At the DFT (PBEsol) level, Ti2VPt (space group Fm-3m) shows a calculated density of 9.693 g/cm3, an average nearest-neighbor distance ⟨dNN⟩ of 2.669 Å, a lattice parameter a of 6.164 Å and a mean bond length between the V site and its 8 nearest neighbours of 2.669 Å.
According to DFT (PBE), HfCoNiSi2 (space group C2) has a calculated density of 8.672 g/cm3, an average nearest-neighbor distance ⟨dNN⟩ of 2.371 Å, a lattice parameter a of 5.283 Å, a unit cell dimension b of 15.82 Å, a lattice constant c of 5.516 Å and a lattice parameter β (conventional cell) of 118.6 degrees.
According to PBE+D3(BJ), W2MoSnS8 (space group P-6m2) has a calculated density of 6.308 g/cm3, an average nearest-neighbor distance ⟨dNN⟩ of 2.449 Å, a lattice parameter a of 3.256 Å, a lattice constant c of 24.05 Å and a mean bond length between the Sn site and its 6 nearest neighbours of 2.511 Å.
According to DFT (PBEsol), NbC (space group P3m1) has a calculated density of 6.373 g/cm3, an average nearest-neighbor distance ⟨dNN⟩ of 1.846 Å, a lattice parameter a of 3.222 Å, a lattice constant c of 9.120 Å and a first-shell ⟨d⟩ at the Nb site of 2.105 Å. Experimentally, NbC (cubic, Fm-3m) has a density of 7.82 g/cm³ (298 K).
According to DFT (PBE), InP (space group P-6m2) has a calculated density of 5.478 g/cm3, an average nearest-neighbor distance ⟨dNN⟩ of 2.811 Å, a lattice parameter a of 3.856 Å, a lattice constant c of 3.432 Å and a minimum nearest-neighbour distance for In of 2.811 Å. In experiments on InP (zincblende, F-43m), the density is 4.8 g/cm³.
At the rev-vdW-DF2 level, Ge2Au2Te5 (space group P-3m1) shows a calculated density of 8.443 g/cm3, an average nearest-neighbor distance ⟨dNN⟩ of 2.902 Å, a lattice parameter a of 4.193 Å, a lattice constant c of 15.21 Å and a mean bond length between the Au site and its 6 nearest neighbours of 2.884 Å.
At the DFT (PBE) level, ZrNb3O8 (space group Pmm2) shows a calculated density of 3.604 g/cm3, an average nearest-neighbor distance ⟨dNN⟩ of 1.948 Å, a lattice parameter a of 4.125 Å, a unit cell dimension b of 6.620 Å, a lattice constant c of 8.402 Å and a mean bond length between the Nb site and its 5 nearest neighbours of 1.998 Å.
At the DFT (PBEsol) level, zinc-blende Si0.5Ge0.5 (space group F-43m) shows a calculated density of 3.897 g/cm3, an average nearest-neighbor distance ⟨dNN⟩ of 2.406 Å, a lattice parameter a of 5.557 Å and a minimum nearest-neighbour distance for Si of 2.406 Å.
According to DFT (PBEsol), SrAl2PbO6 (space group R32) has a calculated density of 6.965 g/cm3, an average nearest-neighbor distance ⟨dNN⟩ of 1.979 Å, a lattice parameter a of 5.309 Å, a lattice constant c of 13.03 Å and a mean bond length between the Pb site and its 3 nearest neighbours of 2.180 Å.
According to DFT (r2SCAN), Sc2InY2N5 (space group Immm) has a calculated density of 5.761 g/cm3, an average nearest-neighbor distance ⟨dNN⟩ of 2.310 Å, a lattice parameter a of 3.327 Å, a unit cell dimension b of 4.711 Å, a lattice constant c of 16.64 Å and a mean bond length between the Y site and its 6 nearest neighbours of 2.377 Å.
At the DFT (PBEsol) level, LiNbO3-type ZnGeO3 (space group R3c) shows a calculated density of 6.447 g/cm3, an average nearest-neighbor distance ⟨dNN⟩ of 1.900 Å, a lattice parameter a of 5.035 Å, a lattice constant c of 13.09 Å and a mean bond length between the Ge site and its 6 nearest neighbours of 1.921 Å.
According to DFT (PBE), Ca2BiNbO6 (space group I4/m) has a calculated density of 5.514 g/cm3, an average nearest-neighbor distance ⟨dNN⟩ of 2.125 Å, a lattice parameter a of 5.830 Å, a lattice constant c of 8.471 Å and a mean bond length between the Nb site and its 6 nearest neighbours of 1.995 Å.
According to rev-vdW-DF2, HgSnS2 (space group P-6m2) has a calculated density of 5.221 g/cm3, an average nearest-neighbor distance ⟨dNN⟩ of 2.574 Å, a lattice parameter a of 4.126 Å, a lattice constant c of 16.54 Å and a mean bond length between the Hg site and its 3 nearest neighbours of 2.447 Å.
According to r2SCAN+D3(BJ), Bi5AsSe4Te5 (space group P3m1) has a calculated density of 7.410 g/cm3, an average nearest-neighbor distance ⟨dNN⟩ of 2.960 Å, a lattice parameter a of 4.225 Å, a lattice constant c of 30.06 Å and a mean bond length between the As site and its 6 nearest neighbours of 2.884 Å.
At the DFT (LDA) level, MnS2 (space group Pa-3) shows a calculated density of 5.039 g/cm3, an average nearest-neighbor distance ⟨dNN⟩ of 2.243 Å, a lattice parameter a of 5.394 Å and a mean bond length between the S site and its 4 nearest neighbours of 2.247 Å. Measurements on MnS2 (hauerite, Pa-3) find a density of 3.5 g/cm³.
At the DFT (r2SCAN) level, PbCaTi2O6 (space group P4/mmm) shows a calculated density of 6.175 g/cm3, an average nearest-neighbor distance ⟨dNN⟩ of 2.094 Å, a lattice parameter a of 3.892 Å, a lattice constant c of 7.795 Å and a mean bond length between the Ti site and its 6 nearest neighbours of 1.947 Å.